Calculated properties

DFT (r2SCAN) predicts that tetragonal GeSi (space group I-4m2) has an enthalpy of formation of 0.01 eV/atom.